1. stannite-type Cu2MnSnSe4: DFT-PBEsol net magnetic moment 0.59 μB/atom
2. Al6P2As3Sb [Cm]: PBE+D3(BJ) mean electron effective mass 0.18 m_e
3. SnGeO2, two-dimensional structure: DFT-PBE mean distance to the nearest neighbour 2.001 Å, height between the outermost atoms 2.285 Å, lattice constant a 3.181 Å, lattice constant b 4.898 Å, mean distance from the O site to its first shell of neighbours 2.254 Å
4. hexagonal Si2GeC [P63mc], +4.5% biaxial strain in the (0001) plane: r²SCAN+SOC (remark: doubtful: it includes the strain energy of another functional's geometry) energy relative to the unstrained cell 52.01 meV/atom
5. hexagonal CdZnO2 [P-6m2]: DFT-PBE formation energy -1.07 eV/atom
6. trigonal Ga2AlP3 [P3m1], -1% biaxial strain in the (0001) plane: GFN1-xTB (tight binding) (remark: without LO-TO splitting) highest zone-center phonon frequency 382 cm-1
7. hexagonal SiO2 [P6222], +2% uniaxial strain along [0001]: DFT-r2SCAN mean transverse strain -0.828 %
8. monoclinic InGaO3 [Cm]: DFT-PBEsol mean electron effective mass 0.18 m_e
9. trigonal SnGeSi [P3m1], +1.2% uniaxial strain along [0001]: DFT-r2SCAN volume 25.9 Å³/atom
10. orthorhombic PtNi2 [Cmmm]: MACE-MPA-0 (machine-learned potential) energy relative to the I4/mmm order -31.92 meV/atom
11. monoclinic Y2HfTiO7 [Cm]: MACE-MPA-0 (machine-learned potential) formation energy -3.58 eV/atom
12. rhombohedral BaSr2TiWO8 [R3m]: DFT-PBEsol volume 15.5 Å³/atom
13. brannerite-type ThTi2O6, +2% uniaxial strain along [001]: LAK hole mass (harmonic mean over directions) 1.415 m_e
14. monoclinic MnCoOS [Cm]: DFT-PBE volume 13.7 Å³/atom
15. tetragonal NaLaMn2O6 [P4/mmm], spins ferromagnetic: DFT (LDA) largest spin moment on one atom 2.268 μB
16. monoclinic Li3Al2NiO6 [C2/m]: DFT-PBEsol mean distance from the Ni site to its 6 nearest neighbours 1.963 Å